compound & space group & case & method & remark & highest zone-center phonon [cm⁻¹] \\
\hline
PbSi$_5$N$_8$ & F$\bar{4}$3m & - & DFT (PBEsol) & without LO-TO splitting & 1009 \\
ScBi$_2$InO$_6$ & R$\bar{3}$ & - & DFT (PBEsol) & without LO-TO splitting & 636 \\
PbSnS3 & R3m & - & PET-OMat-S (machine-learned potential) & without LO-TO splitting & 314 \\
Ge$_3$Si & P$\bar{4}$m2 & -1% isotropic strain within the (100) plane & Tersoff (force field) & without LO-TO splitting & 444 \\